{"compound": "manganese aluminum silicide (MnAlSi)", "space_group": "#129", "method": "DFT-r2SCAN", "remark": "doubtful", "ΔHf [eV per atom]": -0.29}
{"compound": "Ba8N4BrClI2", "space_group": "#10", "method": "SevenNet-0 (machine-learned potential)", "ΔHf [eV per atom]": -1.25}